{"formula": "FeTi4", "sg": "#87", "xc": "r2SCAN+rVV10", "density of states within about 0.2 eV of the Fermi energy [states/eV per atom]": 1.202}